With RPBE//rev-vdW-DF2, we obtain for the reaction CH3C(C)CHC(C)CH3* → CH3C(C)CHCCH3* + C* on Ru(0001) an activation barrier from the adsorbed reactant of 1.65 eV.
Calculations on *AlH(CH3)F → *Al(CH3)F + *H on Al3Ta(110) (Al-terminated) with rev-vdW-DF2 (remark: this method missed its lab check; the top lies below the separated reactants or products) yield an activation barrier from the adsorbed reactant of 0.62 eV and an energy of the transition state relative to the gas-phase reactant of -1.40 eV.
Calculations on the reaction CH3CH* → CH2CH* + H* on W(110) with rev-vdW-DF2 (remark: this method missed its lab check) yield an activation barrier from the adsorbed reactant of 0.18 eV.
With rev-vdW-DF2, we obtain for the reaction MoH2Cp2* → MoHCp2* + H* on Mo(110) precovered with 4.6 H per nm² (A = 1.75 nm²) (remark: this method missed its lab check on clean surfaces' barriers) an activation barrier from the adsorbed reactant of 0.30 eV and an energy of the transition state relative to the gas-phase reactant of -4.18 eV.
Calculations on SiI3CH2CHCH2* → SiI2CH2CHCH2* + I* on Co/Si-terminated CoSi(100) with rev-vdW-DF2 (remark: this method missed its lab check) yield an activation barrier from the adsorbed reactant of 0.18 eV and an energy of the transition state relative to the gas-phase reactant of -2.22 eV.
With r2SCAN+rVV10//rev-vdW-DF2, we obtain for the decomposition of surface-bound CH2NH2 to surface-bound CHNH2 and hydrogen adatom on Ni(111) (remark: the same calculation in rev-vdW-DF2 missed its lab check) an activation barrier from the adsorbed reactant of 0.54 eV.
With r2SCAN+rVV10//rev-vdW-DF2, we obtain for the reaction AlCpCl* → Al(Cp)* + Cl* on Al/Ir-terminated IrAl(110) (remark: the same calculation in rev-vdW-DF2 missed its lab check) an activation barrier from the adsorbed reactant of 1.43 eV.
With r2SCAN+rVV10//rev-vdW-DF2, we obtain for the decomposition of surface-bound CH3CH2CH2CH2 to surface-bound CH3CH2CH2CH and hydrogen adatom on Ir(211) (remark: the same calculation in rev-vdW-DF2 missed its lab check) an activation barrier from the adsorbed reactant of 0.06 eV.
Calculations on the reaction RhCl(CO)2* → RhCl(CO)* + CO* on Rh(111) precovered with 6.0 NH per nm² (1.01 nm² cell) with optB88-vdW//rev-vdW-DF2 (remark: the same calculation in rev-vdW-DF2 missed its lab check on clean surfaces' barriers; the layer rearranges into a higher form than its reference, and a lower one may exist) yield an activation barrier from the adsorbed reactant of 0.38 eV, an energy of the transition state relative to the gas-phase reactant of -2.77 eV and an energy of the transition state less that on the clean surface, both relative to the gas of 0.49 eV.
With optB88-vdW//rev-vdW-DF2, we obtain for H loss from cyclo[CH(SiH2)CHCHCHCH]* to the surface, giving cyclo[CH(SiH)CHCHCHCH]* + H*, on Co/Si-terminated CoSi2(110) (remark: the same calculation in rev-vdW-DF2 missed its lab check; the saddle has no imaginary mode on a rigid slab) an activation barrier from the adsorbed reactant of 0.36 eV.
Calculations on scission of CH2OH* into CHOH* and H* on the (011) face of IrSi terminated by Si (axes b < a < c) with r2SCAN+rVV10//rev-vdW-DF2 (remark: the same calculation in rev-vdW-DF2 missed its lab check) yield an activation barrier from the adsorbed reactant of 0.66 eV.
Calculations on the reaction SiH2Cl2* → SiH2Cl* + Cl* on Si-terminated C49-TiSi2(021) (axes a < c < b) with rev-vdW-DF2 (remark: this method missed its lab check; DFT didn't follow the whole path) yield an activation barrier from the adsorbed reactant of 0.30 eV and an energy of the transition state relative to the gas-phase reactant of -0.02 eV.
Calculations on the reaction Ta(N(CH3)2)5* → Ta(CH3NCH2)(N(CH3)2)4* + H* on N-terminated ε-TaN(10-11) with r2SCAN+rVV10//rev-vdW-DF2 (remark: the same calculation in rev-vdW-DF2 missed its lab check) yield an activation barrier from the adsorbed reactant of 0.32 eV and an energy of the transition state relative to the gas-phase reactant of -2.86 eV.
Calculations on the reaction Ni(tmeda)Cl2* → NiCl2* + tmeda* on Ni/Si-terminated NiSi(111) (tmeda: tetramethylethylenediamine) with optB88-vdW//rev-vdW-DF2 (remark: the same calculation in rev-vdW-DF2 missed its lab check; the path may rise further; it probably has a faster way to split; only an estimate, as no saddle converged) yield an activation barrier from the adsorbed reactant of 0.34 eV and an energy of the transition state relative to the gas-phase reactant of -2.01 eV.
With rev-vdW-DF2, we obtain for the reaction CH3N* → CH2N* + H* on Si-terminated hexagonal MoSi2(10-11) (remark: this method missed its lab check) an activation barrier from the adsorbed reactant of 0.88 eV.
Calculations on the reaction Ta(Cp)* → Ta* + (Cp)* on Si-terminated TaSi2(10-12) with r2SCAN+rVV10//rev-vdW-DF2 (remark: the same calculation in rev-vdW-DF2 missed its lab check; the saddle has no imaginary mode on a rigid slab; DFT didn't follow the whole path; the top lies below the separated reactants or products) yield an activation barrier from the adsorbed reactant of 2.45 eV.
With RPBE//rev-vdW-DF2, we obtain for the reaction Ti(N(CH3)2)* → Ti(CH3NCH2)* + H* on Al-terminated γ-TiAl(110) (remark: the barrier may be too low, as DFT didn't follow the whole path) an activation barrier from the adsorbed reactant of 0.64 eV.
Calculations on the reaction AlH(Me-amd)* → Al(Me-amd)* + H* on Al/Co-terminated CoAl(110) (Me-amd: N,N'-dimethylacetamidinate) with RPBE//rev-vdW-DF2 yield an activation barrier from the adsorbed reactant of 0.06 eV.
Calculations on the reaction Al(N(CH3)2)Cl* → AlCl* + N(CH3)2* on Al-terminated θ-CuAl2(001) with optB88-vdW//rev-vdW-DF2 (remark: the same calculation in rev-vdW-DF2 missed its lab check; the surface itself rearranges) yield an activation barrier from the adsorbed reactant of 1.05 eV.
With RPBE//rev-vdW-DF2, we obtain for the reaction Ti(N(CH3)2)2* → Ti(N(CH3)2)* + N(CH3)2* on Al-terminated Al3Ti(110) an activation barrier from the adsorbed reactant of 1.13 eV.
Calculations on the reaction MoNBr2* → MoNBr* + Br* on Mo/N-terminated β-Mo2N(001) with rev-vdW-DF2 (remark: this method missed its lab check; the saddle has no imaginary mode on a rigid slab; an earlier saddle may be higher) yield an activation barrier from the adsorbed reactant of 0.16 eV.
With optB88-vdW//rev-vdW-DF2, we obtain for the reaction Si(CH3)(OCH(CH2N(CH3)2)(CH3))* → dmap* + SiCH3* on Cu(111) (dmap: 1-dimethylamino-2-propoxide) (remark: the same calculation in rev-vdW-DF2 missed its lab check) an activation barrier from the adsorbed reactant of 1.31 eV.
With rev-vdW-DF2, we obtain for the dissociation of adsorbed CH2CH to adsorbed CH2C and H on Sc/Si-terminated ScSi(010) (unit cell with c < a < b) (remark: this method missed its lab check) an activation barrier from the adsorbed reactant of 0.88 eV.
With RPBE//rev-vdW-DF2, we obtain for the reaction ScCp2Cl* → Sc(cyclo[CCHCHCHCH])CpCl* + H* on Al/Sc-terminated Al3Sc(111) an activation barrier from the adsorbed reactant of 1.12 eV and an energy of the transition state relative to the gas-phase reactant of 0.96 eV.
Calculations on the reaction Hf(HN(CH3)2)N* → HfN* + HN(CH3)2* on Hf/N-terminated HfN(100) with RPBE//rev-vdW-DF2 (remark: the program warned about an electronic state) yield an activation barrier from the adsorbed reactant of 1.10 eV.
With optB88-vdW//rev-vdW-DF2, we obtain for the surface reaction Ti(N(CH3)2)(NH2)(ads) → Ti(NH2)(ads) + N(CH3)2(ads) on TiN(100) with mixed N/Ti termination (remark: the same calculation in rev-vdW-DF2 missed its lab check) an activation barrier from the adsorbed reactant of 1.99 eV.
With RPBE//rev-vdW-DF2, we obtain for the reaction CH3Cl* → CH3* + Cl* on Si-terminated NbSi2(10-12) (remark: the reactant is unbound in this method, so this means little) an activation barrier from the adsorbed reactant of 0.72 eV.
With r2SCAN+rVV10//rev-vdW-DF2, we obtain for the surface reaction CHCHCHCCH_ads → CHCHCH_ads + CHC_ads on RuAl(100), Al termination (remark: the same calculation in rev-vdW-DF2 missed its lab check) an activation barrier from the adsorbed reactant of 1.58 eV.
With r2SCAN+rVV10//rev-vdW-DF2, we obtain for the decomposition of adsorbed SiH2 to adsorbed SiH and adsorbed H on silicon-terminated TiSi(210) (indexed with b < c < a) (remark: the same calculation in rev-vdW-DF2 missed its lab check) an activation barrier from the adsorbed reactant of 0.66 eV.
Calculations on the reaction Mo((CH3)3CN)2(N(CH3)2)* → Mo((CH3)3CN)2* + N(CH3)2* on Si-terminated Mo3Si(110) with rev-vdW-DF2 (remark: this method missed its lab check) yield an activation barrier from the adsorbed reactant of 0.49 eV.
Calculations on SiHCl3* -> SiHCl2* + Cl* on δ-Ni2Si(100) with Ni termination, in the b < a < c setting with RPBE//rev-vdW-DF2 (remark: it probably has a faster way to split) yield an activation barrier from the adsorbed reactant of 0.30 eV and an energy of the transition state relative to the gas-phase reactant of -0.32 eV.